Computed values

## L12 Pd₃Sn (Pm-3m, no. 221), W replacing Sn, on 1 of 8 sublattice sites
SCAN results
remark: doubtful: it includes the strain energy of another functional's geometry
substitution energy: 2.14 eV